DFT results

[r²SCAN] 4H-silicon carbide, point defect Mg_Si, 4H polytype, charge -2, C3v symmetry, local vibrational mode: the 4th highest of 4, mostly of atoms other than the defect's Mg, in a phonon gap (remark: its lab check passed, but had no case like this): harmonic vibrational frequency = 697 cm-1, harmonic vibrational wavenumber after ²⁴Mg → ²⁶Mg substitution of the defect Mg atom = 695 cm-1, harmonic vibrational frequency with carbon-13 substituted for carbon-12 at a neighbouring site 2.09 Å from the defect's magnesium atom = 685 cm-1
[PBEsol] clean Si(001)-2×1, band of the bend of SiH bonded to three Si (2 modes per cell) at the reacting site after the step PH3(g) → PH2* + H* (at the two atoms of one dimer (bare Si and bare Si)), 2.4 nm² cell (remark: the product may have lower forms): harmonic freq. (intensity-weighted avg.) = 587 cm-1
[ωB97X-D3(BJ)] gaseous AlBrI2⁺, doublet, cation of: bromodiiodoaluminium: ω_harm (mode 1 of 6, numbered by increasing wavenumber) = 65 cm-1, ω_harm (mode 2 of 6, numbered by increasing wavenumber) = 98 cm-1, ω_harm (mode 3 of 6, numbered by increasing wavenumber) = 122 cm-1, ω_harm (mode 4 of 6, numbered by increasing wavenumber) = 206 cm-1, ω_harm (mode 5 of 6, numbered by increasing wavenumber) = 312 cm-1, ω_harm (mode 6 of 6, numbered by increasing wavenumber) = 599 cm-1
[PBEsol at r2SCAN's lattice] beta-gallium oxide, V_Ga–H_i center, charge -2, at a 4-fold site of Ga, 4-fold site of Ga and a 4-fold site of Ga, C1 symmetry, local vibrational mode: the highest of 2, mainly a stretch of O-H: harmonic vibrational frequency = 3410 cm-1